Calculated properties

With r2SCAN+U+rVV10, we obtain for Rh3GaFeCu3O9 in No. 156 a G of 50 GPa and a Young's modulus of 138 GPa.